Sr$_{2}$ZnP$_{2}$ [C2/c] was studied in PBE, where its calculated widest DOS gap near the Fermi level E$_{F}$ equals 0.775 eV and its calculated gap between the highest occupied and lowest unoccupied levels equals 0.775 eV.
Within PBEsol, the neutral V$_\text{Ba}$ defect in rhombohedral barium metatitanate (35-atom supercell at -1.6% equibiaxial strain parallel to (0001), pure elements as reservoirs) (remark: doubtful: it includes the strain energy of another functional's geometry) is found to have an E$_{f}$ of 9.59 eV.
Within PBE, RuIn$_{3}$ [P4$_{2}$/mnm] is found to have a calculated minimum direct band gap of 0.595 eV.
Within r2SCAN+rVV10+SOC, the AuCuSn$_{2}$(10-10) surface [P-3m1] (11.0 Å thin film) is found to have a density of states within about 0.2 eV of the Fermi energy of 0.420 states/eV per atom.
Within PBE, the neutral V$_\text{S}$ defect (site 1 of 5) in ordered Cd$_{0.2}$Zn$_{0.8}$S [Cm] (supercell size: 30 atoms, reference: pure elements) is found to have an E$_{f}$ of 1.75 eV.
the lead metagermanate(001) surface [C2/m] (6.7 Å thin film) was studied in LDA (remark: doubtful: it includes the strain energy of another functional's geometry), where its surface energy per unit area equals 0.45 J m⁻².
Within LDA, Mg$_{3}$Hg$_{2}$S$_{2}$Te$_{3}$ [Cm] is found to have an avg. distance from Mg to its 4 NNs of 2.641 Å.
AISe [P3m1] was studied in MACE-MPA-0 (machine-learned potential), where its c$_{44}$ equals 6.50 GPa.
Within PBEsol, the neutral V$_\text{Ga}$ defect in ordered In$_{0.5}$Ga$_{0.5}$N [R3m] (simulation box of 28 atoms) is found to have a calculated gap between the highest occupied and lowest unoccupied levels of 0.000 eV.
Within LDA, Ti$_{6}$Mo$_{6}$Al$_{23}$Ga [Imm2] is found to have a density of states within about 0.4 eV of the Fermi energy of 0.629 states/eV per atom.
The neutral Al$_\text{P}$ defect (site 1 of 2) in ordered AlP$_{0.6}$As$_{0.4}$ [I-4m2] (simulation box of 50 atoms) was studied in PBEsol, where its total magnetization of the cell equals 2 μB and its max. atomic spin moment m$_{s}$ equals 0.236 μB.
the CuZnS$_{4}$(001) surface [P2$_{1}$/c] (5.9 Å thin film) was studied in PBEsol, where its WF equals 5.34 eV.